DFT results

At the DFT-HSE06 level, La2AgAuGa4 (No. 38) shows an energy of formation of -0.65 eV per atom.
According to WC, SrNi2P2 (No. 139) (remark: doubtful: it includes the strain energy of another functional's geometry) has an energy of formation of -0.84 eV per atom.
According to DFT-PBEsol, Hf2CrRh (No. 123) has an energy of formation of -0.44 eV per atom.
According to r2SCAN+D3(BJ), velikite (Cu2HgSnS4) (remark: doubtful: it includes the strain energy of another functional's geometry) has an energy of formation of -0.45 eV per atom.
According to DFT (LDA), RuZrN2 (No. 12) has an energy of formation of -1.36 eV per atom.
At the BEEF-vdW level, MnFeIr2Co2In2 (No. 115) shows an energy of formation of -0.02 eV per atom.
At the MACE-MPA-0 (machine-learned potential) level, MoPd5Si4 (No. 123) shows an energy of formation of -0.23 eV per atom.
At the mBEEF level, Ba2Sc2O5 (P4/mmm) shows an energy of formation of -3.40 eV per atom.